Computed values

a mean-field microkinetic model on rev-vdW-DF2 (worse than guessing on published processes) gives thermal ALD of Mo on Mo(110) from MoF6, then HI, then H2 (doses: 10 Pa for 2 s then 100 Pa for 10 s then 100 Pa for 10 s, with 5 s purges) (remark: this model missed its lab check; no growth of Mo; that may be false, as this functional puts deposition too far uphill) a net Mo growth per cycle (200 °C) of 0.00 atoms/nm².

harmonic transition-state theory on optB88-vdW//rev-vdW-DF2 predicts that the reaction Co(Cp)* → Co(cyclo[CCHCHCHCH])* + H* on Co(0001) (remark: the same calculation in rev-vdW-DF2 missed its lab check on barriers) has a log10 of the forward rate constant in s⁻¹ (200 °C) of 2.2, a log10 of the forward rate constant in s⁻¹ (300 °C) of 4.1, a log10 of the forward rate constant in s⁻¹ (400 °C) of 5.4 and a log10 of the backward rate constant in s⁻¹ (300 °C, per site at unit coverages) of 6.0.